First-principles data

1. HfZr3Nb2N6 (space group P-6m2), neutral Zr vacancy (site 1 of 2), 48-atom cell, from the pure elements: r2SCAN defect formation energy 2.75 eV